First-principles data

formula, symmetry, functional, result
TiHfSn2O6, "Amm2, no. 38", PBEsol, mean atomic volume 13 A^3/atom
FeCoAu, Pmm2, SevenNet-l3i5 (machine-learned potential), ΔE_f 0.1 eV per atom